First-principles data

Within DFT-PBE, elemental iron (Fe) (space group Im-3m) is found to have a magnetic moment of 2.04 μB per atom. Measurements on Fe (Im-3m) find a saturation moment per atom of 2.22 μB (bulk).